Formula  System  Functional  Remark  Result
gas-phase abstraction reaction of Br atoms with GeH<sub>4</sub> to give GeH<sub>3</sub> and HBr  -  PBE0-D3(BJ) on a saddle from the learned potential OrbMol-v2  not checked against measurements; DFT didn't confirm this saddle  E<sub>elec</sub>(TS) − E<sub>elec</sub>(separated reactants) on the doublet surface -37.4 kJ mol⁻¹
gas-phase ligand-exchange reaction PtF<sub>6</sub> + SiCl<sub>4</sub> → PtClF<sub>5</sub> + SiCl<sub>3</sub>F  -  ωB97M-V on a saddle from the learned potential OrbMol-v2  not checked against measurements; DFT didn't confirm this saddle; strong spin-orbit coupling is left out  transition-state electronic energy relative to the separated reactants, triplet path, step 1 of 2 -44.2 kJ mol⁻¹
silylation channel of the gas-phase VCl<sub>4</sub> + Si<sub>2</sub>H<sub>6</sub> reaction leading to V(SiH<sub>3</sub>)Cl<sub>3</sub> + SiH<sub>3</sub>Cl  -  ωB97M-V on a saddle from the learned potential OrbMol-v2  not checked against measurements; DFT didn't confirm this saddle  E<sub>elec</sub>(TS) − E<sub>elec</sub>(separated reactants) on the doublet surface 129.1 kJ mol⁻¹
gas-phase ligand exchange Ir(EtCp)(cod) + AlCl3 → Ir(cod)Cl + Al(EtCp)Cl2  cod: 1,5-cyclooctadiene  r2SCAN-D4 on a saddle from the learned potential OrbMol-v2  not checked against measurements; DFT didn't confirm this saddle  relative electronic energy of the singlet TS for step 1 of 2 (separated reactants taken as zero) 0.8 kJ mol⁻¹
the gas-phase oxygen transfer NiCl2 + N2O → NiOCl2 + N2  -  ωB97M-V on a saddle from the learned potential OrbMol-v2  not checked against measurements; DFT didn't confirm this saddle; a far lower saddle may exist  triplet transition-state electronic energy versus separated reactants 190.7 kJ mol⁻¹
gas-phase ligand-exchange reaction RuHF<sub>4</sub> + BH<sub>3</sub> → RuH<sub>2</sub>F<sub>3</sub> + BH<sub>2</sub>F  -  PW6B95-D3(BJ) on a saddle from the learned potential OrbMol-v2  not checked against measurements; DFT didn't confirm this saddle  transition-state electronic energy relative to the separated reactants (doublet path, step 2 of 2) -50.4 kJ/mol
the gas-phase ligand exchange Mo(CH2CHCH2)4 + Zn(C2H5)2 → Mo(CH2CHCH2)3(C2H5) + Zn(CH2CHCH2)(C2H5)  -  PW6B95-D3(BJ) on a saddle from the learned potential OrbMol-v2  not checked against measurements; DFT didn't confirm this saddle  electronic energy change from the separated reactants to the transition structure on the singlet potential energy surface 98.4 kJ mol⁻¹
vapor-phase oxidative addition (OA) step CoCl<sub>2</sub> + Si<sub>2</sub>H<sub>6</sub> → Co(SiH<sub>3</sub>)<sub>2</sub>Cl<sub>2</sub>  -  PBE0-D3(BJ) on a saddle from the learned potential OrbMol-v2  not checked against measurements; DFT didn't confirm this saddle  transition-state electronic energy relative to the separated reactants (doublet path, step 2 of 2) 56.8 kJ/mol
the gas-phase reaction Ti(N(CH3)2)4 + cyclo[NHSiH2NHSiH2] → Ti(NHSiH2NHSiH2N(CH3)2)(N(CH3)2)3  second reactant: a molecular model of a silazane ring of two Si; surface modeled: silicon nitride  ωB97M-V on a saddle from the learned potential OrbMol-v2  not checked against measurements; DFT didn't confirm this saddle; a structure keeps a stray imaginary mode  electronic energy change from the separated reactants to the transition structure on the singlet potential energy surface -30.3 kJ mol⁻¹
gas-phase ligand-exchange reaction IrH<sub>3</sub>F<sub>3</sub> + SiH<sub>4</sub> → IrH<sub>4</sub>F<sub>2</sub> + SiH<sub>3</sub>F  -  ωB97M-V on a saddle from the learned potential OrbMol-v2  not checked against measurements; DFT didn't confirm this saddle; a species has a lower, rearranged form; strong spin-orbit coupling is left out; a species is a high-lying quartet, not what would really form  transition-state electronic energy relative to the separated reactants (quartet path, step 2 of 2) -38.7 kJ/mol
gas-phase protolysis Ru(acac)2(CO)2 + HCOOH → Ru(HCOO)(acac)(CO)2 + Hacac  Hacac: acetylacetone (enol), acac: acetylacetonate  ωB97M-V on a saddle from the learned potential OrbMol-v2  not checked against measurements; DFT didn't confirm this saddle  electronic energy change from the separated reactants to the transition structure on the singlet potential energy surface 16.1 kJ mol⁻¹
formation of IrH(O)(CO)<sub>3</sub> and N<sub>2</sub> from IrH(CO)<sub>3</sub> and N<sub>2</sub>O by gas-phase O-atom transfer  -  ωB97M-V on a saddle from the learned potential OrbMol-v2  not checked against measurements; DFT didn't confirm this saddle  electronic energy change from the separated reactants to the transition structure on the singlet potential energy surface 197.9 kJ mol⁻¹